When Mg4Ag2In intermetallic [R-3m] is calculated with r2SCAN, the G is 18.4 GPa, the Young's modulus is 49.2 GPa, the transverse contraction ratio is 0.34, the density ρ is 4.86 g/cc, the bulk modulus (K) is 49.9 GPa and the universal anisotropy factor AU is 2.1.